Calculated properties

compound; space group; method; largest persistent d-electron local moment in the paramagnet [μB]; largest unscreened (instantaneous) d-shell local moment [μB]; mass enhancement m*/m
Mn4PAs3; Pm, No. 6; PBEsol+DMFT; 1.457; 2.329; 2.979